Formula  Symmetry  System  experiment  Method  Remark  Result
Cd4GeSe6  Cc  Li substituting for Cd (site 2 of 4), 1 in 16  undoped Cd4GeSe6 (Cc): band gap = 1.77 eV (single crystal, direct, photocurrent quantum yield spectra)  HSE06  -  computed widest gap near the Fermi level 1.737 eV; computed gap between filled and empty levels 0.000 eV
Cu₃SbSe₄  P4̄3m, cubic  neutral Sb-site vacancy, 32-atom cell, from the pure elements  -  r²SCAN  -  formation energy 1.95 eV
Mg₂Sc₆CO  Fm3̄m, cubic  -  -  r²SCAN+D3(BJ)  -  density of states within about 0.4 eV of the Fermi level 0.789 states/eV per atom
ZrCoHg  P6̄2m, hexagonal  -  -  r²SCAN  doubtful: the cell isn't fully relaxed  volume 17.5 Å³ per atom
LaAuO₃  P2₁/m, monoclinic  (100) slab, 15.3 Å film  -  r²SCAN  -  surface energy 0.68 J/m²
NbTa3C2  C2/m  -  -  r²SCAN  -  formation energy -0.70 eV per atom
Ti₅Si  R32, rhombohedral  neutral N interstitial defect, 24-atom cell, Ti-rich  -  PBEsol  -  formation energy -2.50 eV
In₅Al₃As₂Sb₆  Pm, monoclinic  Se substituting for Sb (site 1 of 6), 1 in 12  -  r²SCAN+D3(BJ)  doubtful: it includes the strain energy of another functional's geometry  substitution energy -0.23 eV